According to r²SCAN, Cu substituting for Al at the Σ3 (111)[1-10] symmetric tilt grain boundary in RhAl with the CsCl structure (1 solute atom per 0.61 nm²) (remark: not checked against measurements) has a segregation energy from a substitutional site in bulk RhAl (negative if bound) (most stable site) of -0.24 eV.